Computed values

Formula	Case	Functional	Remark	NQCC C_Q for Ga-71 [MHz]
amorphous InGaZnO₄ cooled from the melt at 270 K/ps	Ga atom (bonded to 5 O; 3.83 Å from the defect) at an O vacancy (charge 0; the missing O was bonded to 1 In, 2 Ga and 1 Zn; nearest metals In at 1.2 Å, Ga at 1.7 Å, Ga at 2.3 Å, Zn at 2.6 Å and In at 3.6 Å)	LAK on r2SCAN geometries	such values missed their lab check; a learned potential made the glass	15.1